DFT results

VFe6Rh in #123
functional: r2SCAN
states at the Fermi level: 0.40 per eV per atom